Computed values

Formula	Symmetry	Case	Theory	Result
Sr(ClO4)2·4H2O	P-1	electrons	HSE06 + SOC	(PF/τ)_max (300 K) 3.1 ×10¹⁰ W/(m K² s); (PF/τ)_max (600 K) 8.6 ×10¹⁰ W/(m K² s); (PF/τ)_max (900 K) 16 ×10¹⁰ W/(m K² s)
orthorhombic Cu1 S2 Sc1 Se1 Sr1	Cmcm	holes	HSE06 + SOC	(PF/τ)_max (300 K) 8.5 ×10¹⁰ W/(m K² s); (PF/τ)_max (600 K) 25 ×10¹⁰ W/(m K² s); (PF/τ)_max (900 K) 39 ×10¹⁰ W/(m K² s)
chalcopyrite zinc silicon diphosphide	-	holes	r²SCAN + SOC	highest power factor normalised by the relaxation time at 300 K with a Seebeck coefficient of magnitude no less than 100 microvolts per K 16 ×10¹⁰ W/(m K² s)
alpha-NaOH	Cmcm	electrons	HSE06 + SOC	(PF/τ)_max (300 K) 3.0 ×10¹⁰ W/(m K² s); (PF/τ)_max (600 K) 8.2 ×10¹⁰ W/(m K² s); (PF/τ)_max (900 K) 15 ×10¹⁰ W/(m K² s)